1. AlN$_3$Sc$_2$ (P2$_1$/m, no. 11): PET-OMat-S (machine-learned potential) bulk elastic modulus 206 GPa
2. HgMg$_3$O$_6$Zn$_2$ (C2, no. 5): MACE-MPA-0 (machine-learned potential) bulk elastic modulus 103 GPa
3. S$_5$SeTiZr (Pm, no. 6): PET-OMAD-S+D3(BJ) (machine-learned potential) bulk elastic modulus 50 GPa
4. ferroelectric LiNbO$_3$: PET-OMat-S (machine-learned potential) bulk elastic modulus 106 GPa; vs expt.: bulk modulus = 115.4 GPa (single crystal, 298 K, constant E, Reuss value from measured single-crystal elastic constants)
5. NaInS2 (R-3m): r2SCAN+D4 bulk elastic modulus 55 GPa
6. Al$_3$Be$_2$GaO$_8$ (Pm, no. 6): PBE bulk elastic modulus 153 GPa
7. ordered CdTe$_{0.25}$Se$_{0.75}$ (P$\bar{4}$3m, no. 215): bond-order (force field) bulk elastic modulus 42 GPa
8. ordered Zr$_{0.25}$Hf$_{0.75}$O$_2$ (C222, no. 21): PBE bulk elastic modulus 182 GPa
9. Ti2PtPdSi2 (Pmn21): MACE-MPA-0 (machine-learned potential) bulk elastic modulus 178 GPa
10. Cl$_5$Cs$_2$FPt (I4mm, no. 107): PBEsol bulk elastic modulus 11 GPa
11. Al$_2$As$_2$In$_2$PSb (Pm, no. 6): PBE bulk elastic modulus 55 GPa
12. GaBP2 (P-4m2): optB88-vdW bulk elastic modulus 109 GPa
13. Bi$_2$HfNi$_2$Sr (R3m, no. 160): SevenNet-l3i5 (machine-learned potential) bulk elastic modulus 41 GPa
14. Hf3ZrN4 (R-3m): PET-OMat-S (machine-learned potential) bulk elastic modulus 248 GPa
15. As$_3$C$_4$La$_4$PZn$_8$ (I4mm, no. 107): MACE-MPA-0 (machine-learned potential) bulk elastic modulus 83 GPa
16. L12 Au$_3$Pd: PBEsol bulk elastic modulus 183 GPa
17. ordered AgBr$_{0.25}$Cl$_{0.75}$ (Pm$\bar{3}$m, no. 221): PET-OMAD-S (machine-learned potential) bulk elastic modulus 55 GPa
18. O$_8$PVY$_2$ (I$\bar{4}$m2, no. 119): PBEsol bulk elastic modulus 141 GPa
19. YScInN3 (C2/m): PET-OMat-S+D3(BJ) (machine-learned potential) bulk elastic modulus 170 GPa
20. As$_3$B$_5$GaSb$_3$ (Cm, no. 8): MACE-MPA-0 (machine-learned potential) bulk elastic modulus 102 GPa
21. GeNiPtSi (P4mm, no. 99): PET-OMat-S (machine-learned potential) bulk elastic modulus 149 GPa
22. BiI$_6$Sb (P312, no. 149): LDA bulk elastic modulus 18 GPa
23. Ti3MoN2 (Imm2): MACE-MPA-0 (machine-learned potential) bulk elastic modulus 178 GPa
24. In3Sn (I4/mmm): r²SCAN bulk elastic modulus 44 GPa
25. Cd$_3$Th (P6$_3$/mmc, no. 194): PBEsol bulk elastic modulus 78 GPa
26. AlAsGa$_4$P$_4$ (Cm, no. 8): GFN1-xTB (tight binding) bulk elastic modulus 67 GPa
27. Hf$_3$S$_5$Se (P31m, no. 157): PBE+D3(BJ) bulk elastic modulus 38 GPa
28. CaMg2WO6 (P21/c): MACE-MPA-0 (machine-learned potential) bulk elastic modulus 120 GPa
29. GeSSb$_2$Te$_3$ (R3m, no. 160): LDA bulk elastic modulus 47 GPa
30. O$_8$Ti$_3$V (Cm, no. 8): PET-OMat-S+D3(BJ) (machine-learned potential) bulk elastic modulus 175 GPa
31. MoS$_2$Se$_2$W (Pm, no. 6): GFN1-xTB (tight binding) (remark: doubtful: it relaxed to a cell whose proportions differ from the given one's by over 8%) bulk elastic modulus 55 GPa
32. ordered CsI$_{0.75}$Br$_{0.25}$ (Pm$\bar{3}$m, no. 221): PET-OMat-S (machine-learned potential) bulk elastic modulus 9 GPa